Simulation summary

compound	symmetry	case	functional	remark	result
RbCo9Au5	P63/mmc, #194	-	PBE	-	total magnetic moment per atom 1.12 μB/atom
Ga5B2N7	R3m, #160	-	GFN1-xTB (tight binding)	-	cell volume per atom 10.6 Å³ per atom
o-HfO2	Pca21, #29	+1.6% uniaxial strain parallel to [010]	SCAN	-	m_e* 1.83 m0
ScAgCdAl	F-43m, #216	-	PET-OMat-S (machine-learned potential)	without LO-TO splitting	highest phonon wavenumber at q = 0 (without LO–TO splitting) 242 1/cm